Simulation summary

* In-Ga-Zn oxide (amorphous, 1:3:6 metal atomic ratio), Zn atom (bonded to 4 O; 3.13 Å from the defect) at an O vacancy (charge +2; the missing O was bonded to 3 In and 1 Zn; nearest metals Zn at 2.4 Å, In at 2.4 Å, In at 2.5 Å, In at 2.7 Å and In at 2.9 Å): HSE06 on r²SCAN geometries (remark: such values missed their lab check; a learned potential made the glass; includes a lasting rearrangement of the glass) ⁶⁷Zn quadrupole coupling C_Q (eQV_zz/h) 26.3 MHz
* amorphous oxide of In and Zn in the atomic ratio 1:3, Zn atom (bonded to 4 O; 3.46 Å from the defect) at an O vacancy holding two H (charge 0; as two H on metals; the missing O was bonded to 1 In and 3 Zn; nearest metals In at 2.0 Å, Zn at 2.1 Å, Zn at 2.1 Å, Zn at 2.3 Å and In at 3.3 Å): LAK on r²SCAN geometries (remark: such values missed their lab check; a learned potential made the glass) ⁶⁷Zn quadrupole coupling C_Q (eQV_zz/h) 14.5 MHz
* amorphous oxide of In and Zn in the atomic ratio 1:2, Zn atom (bonded to 4 O; 3.90 Å from the defect) at interstitial H (charge +1; as a hydroxyl; nearest metals Zn at 2.4 Å, Zn at 2.5 Å, Zn at 2.6 Å, In at 2.7 Å and Zn at 3.0 Å): LAK on r²SCAN geometries (remark: such values missed their lab check; a learned potential made the glass) ⁶⁷Zn quadrupole coupling C_Q (eQV_zz/h) 16.6 MHz
* glassy InGaZnO₄, Zn atom (bonded to 4 O; 3.24 Å from the defect) at an O vacancy with one H 3.4 Å away (charge -1; as H on metal; the missing O was bonded to 3 In and 1 Ga; the metals nearest to the vacant site are Ga at 1.5 Å, Zn at 1.9 Å, Ga at 2.2 Å, Zn at 3.2 Å and Ga at 3.3 Å): LAK on r²SCAN geometries (remark: such values missed their lab check; a learned potential made the glass; metals trap two of the electrons, and in HSE06 such forms are almost never as stable as charge +1) ⁶⁷Zn quadrupole coupling C_Q (eQV_zz/h) 31.2 MHz
* In-Ga-Zn oxide (amorphous, 2:1:2 metal atomic ratio), Zn atom (bonded to 4 O; 3.10 Å from the defect) at interstitial H (charge -1; as H on metal; nearest metals Ga at 1.7 Å, In at 1.8 Å, Zn at 3.0 Å, In at 3.0 Å and Zn at 3.1 Å): LAK on r²SCAN geometries (remark: such values missed their lab check; a learned potential made the glass; usually not the lowest form at this charge; includes a lasting rearrangement of the glass) ⁶⁷Zn quadrupole coupling C_Q (eQV_zz/h) 21.3 MHz
* amorphous In-Ga-Zn oxide (In:Ga:Zn = 3:1:1), Zn atom (bonded to 4 O at 1.88 to 2.01 Å), defect-free, quenched sample 6: r²SCAN with semicore states (remark: such values missed their lab check; a learned potential made the glass) ⁶⁷Zn quadrupole coupling C_Q (eQV_zz/h) 21.8 MHz
* amorphous In-Zn oxide (In:Zn = 1:5), Zn atom (bonded to 5 O; 3.66 Å from the defect) at an O vacancy (charge 0; the missing O was bonded to 1 In and 3 Zn; nearest metals In at 2.1 Å, Zn at 2.2 Å, Zn at 2.5 Å, Zn at 2.7 Å and Zn at 3.1 Å): HSE06 on r²SCAN geometries (remark: such values missed their lab check; a learned potential made the glass; it may ionize in a larger cell) ⁶⁷Zn quadrupole coupling C_Q (eQV_zz/h) -21.9 MHz
* amorphous oxide of Ga and Zn in the atomic ratio 1:2, Zn atom (bonded to 4 O at 1.92 to 2.08 Å), defect-free, quenched sample 3: LAK on r²SCAN geometries (remark: such values missed their lab check; a learned potential made the glass) ⁶⁷Zn quadrupole coupling C_Q (eQV_zz/h) 20.5 MHz
* In-Ga-Zn oxide (amorphous, 1:1:4 metal atomic ratio), Zn atom (with a share of the trapped electrons; neighbours O at 1.96 and 1.97 Å; nearest metal Zn at 2.42 Å; 1.66 Å from the defect) at an O vacancy with one H 4.2 Å away (charge -1; as H on metal; the missing O was bonded to 4 Zn; the metals nearest to the vacant site are Zn at 1.5 Å, Zn at 1.7 Å, In at 2.1 Å, Zn at 2.7 Å and Zn at 3.3 Å): r2SCAN meta-GGA (remark: such values missed their lab check; a learned potential made the glass; it may ionize in a larger cell; metals trap two of the electrons, and in HSE06 such forms are almost never as stable as charge +1) ⁶⁷Zn quadrupole coupling C_Q (eQV_zz/h) 38.0 MHz, quadrupolar asymmetry 0.30
* In-Ga-Zn oxide (amorphous, 1:4:1 metal atomic ratio), Zn atom (bonded to 5 O at 1.91 to 2.29 Å), defect-free, quenched sample 3: r²SCAN with semicore states (remark: such values missed their lab check; a learned potential made the glass) ⁶⁷Zn quadrupole coupling C_Q (eQV_zz/h) 17.7 MHz
* amorphous oxide of Ga and Zn in the atomic ratio 1:5, Zn atom (bonded to 4 O; 3.38 Å from the defect) at interstitial H (charge -1; as a hydroxyl; nearest metals Zn at 2.3 Å, Zn at 2.5 Å, Zn at 2.8 Å, Zn at 3.0 Å and Zn at 3.4 Å): HSE06 on r²SCAN geometries (remark: such values missed their lab check; a learned potential made the glass; metals trap two of the electrons, and in HSE06 such forms are almost never as stable as charge +1; includes a lasting rearrangement of the glass) ⁶⁷Zn quadrupole coupling C_Q (eQV_zz/h) 46.7 MHz
* amorphous Ga-Zn oxide (Ga:Zn = 1:1), Zn atom (neighbours O at 1.90, 1.97 and 2.05 Å; H at 1.65 Å; nearest metal Zn at 2.99 Å; 1.65 Å from the defect) at interstitial H (charge -1; as H on metal; nearest metals Zn at 1.6 Å, Zn at 1.8 Å, Ga at 2.8 Å, Zn at 2.9 Å and Zn at 2.9 Å): HSE06 on r²SCAN geometries (remark: such values missed their lab check; a learned potential made the glass; usually not the lowest form at this charge) ⁶⁷Zn quadrupole coupling C_Q (eQV_zz/h) 15.5 MHz, quadrupolar asymmetry 0.60
* amorphous Ga-Zn oxide (Ga:Zn = 2:1), Zn atom (neighbours O at 1.91, 1.94, 1.98 and 2.15 Å; nearest metal Zn at 2.89 Å; 2.56 Å from the defect) at interstitial H (charge +1; as a hydroxyl; nearest metals Ga at 2.3 Å, Zn at 2.6 Å, Zn at 2.6 Å, Ga at 3.1 Å and Zn at 3.1 Å): HSE06 on r²SCAN geometries (remark: such values missed their lab check; a learned potential made the glass) ⁶⁷Zn quadrupole coupling C_Q (eQV_zz/h) 29.9 MHz, quadrupolar asymmetry 0.31
* In-Ga-Zn oxide (amorphous, 3:2:1 metal atomic ratio), Zn atom (bonded to 4 O; to 5 O without the defect; 2.53 Å from the defect) at an O vacancy (charge +2; the missing O was bonded to 2 In, 1 Ga and 1 Zn; nearest metals In at 2.5 Å, Zn at 2.5 Å, In at 2.6 Å, Ga at 3.1 Å and Ga at 3.1 Å): HSE06 on r²SCAN geometries (remark: such values missed their lab check; a learned potential made the glass) ⁶⁷Zn quadrupole coupling C_Q (eQV_zz/h) -33.4 MHz
* amorphous oxide of In and Zn in the atomic ratio 1:1, Zn atom (bonded to 4 O; 2.97 Å from the defect) at an O vacancy with one H 4.6 Å away (charge -1; as H on metal; the missing O was bonded to 3 In and 1 Zn; the metals nearest to the vacant site are In at 1.7 Å, In at 2.3 Å, In at 2.5 Å, In at 2.5 Å and Zn at 3.5 Å): HSE06 on r²SCAN geometries (remark: such values missed their lab check; a learned potential made the glass; it may ionize in a larger cell; metals trap two of the electrons, and in HSE06 such forms are almost never as stable as charge +1; the sign means little, as η is near 1) ⁶⁷Zn quadrupole coupling C_Q (eQV_zz/h) -15.9 MHz
* In-Ga-Zn oxide (amorphous, 5:1:3 metal atomic ratio), Zn atom (neighbours O at 1.90, 1.91, 2.02 and 2.04 Å; nearest metal Zn at 2.86 Å; 2.56 Å from the defect) at interstitial H (charge +1; as a hydroxyl; nearest metals Zn at 2.3 Å, Zn at 2.4 Å, Zn at 2.6 Å, In at 2.8 Å and Zn at 3.0 Å): r2SCAN meta-GGA (remark: such values missed their lab check; a learned potential made the glass) ⁶⁷Zn quadrupole coupling C_Q (eQV_zz/h) -21.0 MHz, quadrupolar asymmetry 0.62
* In-Ga-Zn oxide (amorphous, 1:3:2 metal atomic ratio), Zn atom (bonded to 4 O; 3.90 Å from the defect) at interstitial H (charge +1; as a hydroxyl; nearest metals Ga at 2.3 Å, Ga at 2.4 Å, Zn at 2.5 Å, Zn at 2.9 Å and Ga at 3.1 Å): HSE06 on r²SCAN geometries (remark: such values missed their lab check; a learned potential made the glass; includes a lasting rearrangement of the glass) ⁶⁷Zn quadrupole coupling C_Q (eQV_zz/h) -6.5 MHz
* In-Ga-Zn oxide (amorphous, 2:1:3 metal atomic ratio), Zn atom (bonded to 5 O at 1.95 to 2.50 Å), defect-free, quenched sample 4: LAK on r²SCAN geometries (remark: such values missed their lab check; a learned potential made the glass) ⁶⁷Zn quadrupole coupling C_Q (eQV_zz/h) 17.9 MHz
* amorphous In-Ga-Zn oxide (In:Ga:Zn = 5:1:6), Zn atom (bonded to 4 O at 1.96 to 2.00 Å), defect-free, quenched sample 6: r²SCAN with semicore states (remark: such values missed their lab check; a learned potential made the glass) ⁶⁷Zn quadrupole coupling C_Q (eQV_zz/h) 16.9 MHz
* In-Ga-Zn oxide (amorphous, 2:3:1 metal atomic ratio), Zn atom (bonded to 5 O; 3.98 Å from the defect) at an O vacancy (charge 0; the missing O was bonded to 2 In, 1 Ga and 1 Zn; nearest metals Zn at 1.6 Å, Ga at 1.7 Å, In at 2.4 Å, In at 2.6 Å and In at 3.5 Å): r2SCAN meta-GGA (remark: such values missed their lab check; a learned potential made the glass) ⁶⁷Zn quadrupole coupling C_Q (eQV_zz/h) 37.3 MHz, quadrupolar asymmetry 0.33
* In-Ga-Zn oxide (amorphous, 3:1:2 metal atomic ratio), Zn atom (neighbours O at 1.95, 1.97 and 2.00 Å; H at 1.64 Å; nearest metal Zn at 3.12 Å; 1.64 Å from the defect) at two interstitial H from a split H2 (charge 0; as one H on metal and a hydroxyl; the metals nearest to either H are Zn at 1.6 Å, Zn at 1.9 Å, Ga at 2.3 Å, Zn at 2.5 Å and In at 2.7 Å): HSE06 on r²SCAN geometries (remark: such values missed their lab check; a learned potential made the glass; includes a lasting rearrangement of the glass; the sign means little, as η is near 1) ⁶⁷Zn quadrupole coupling C_Q (eQV_zz/h) 19.3 MHz, quadrupolar asymmetry 0.90
* In-Ga-Zn oxide (amorphous, 1:1:2 metal atomic ratio), Zn atom (bonded to 4 O; 3.77 Å from the defect) at an O vacancy with one H 3.7 Å away (charge -1; as H on metal; the missing O was bonded to 2 Ga and 1 Zn; the metals nearest to the vacant site are Zn at 1.4 Å, In at 1.9 Å, Zn at 2.3 Å, Ga at 3.0 Å and Zn at 3.3 Å): r2SCAN meta-GGA (remark: such values missed their lab check; a learned potential made the glass; metals trap two of the electrons, and in HSE06 such forms are almost never as stable as charge +1) ⁶⁷Zn quadrupole coupling C_Q (eQV_zz/h) 24.7 MHz, quadrupolar asymmetry 0.57
* amorphous oxide of Ga and Zn in the atomic ratio 5:1, Zn atom (bonded to 4 O; 3.05 Å from the defect) at an O vacancy with one H 2.9 Å away (charge -1; as H on metal; the missing O was bonded to 3 Ga; the metals nearest to the vacant site are Ga at 1.6 Å, Ga at 1.6 Å, Ga at 2.1 Å, Ga at 3.4 Å and Ga at 3.4 Å): r2SCAN meta-GGA (remark: such values missed their lab check; a learned potential made the glass; metals trap two of the electrons) ⁶⁷Zn quadrupole coupling C_Q (eQV_zz/h) 16.7 MHz, quadrupolar asymmetry 0.54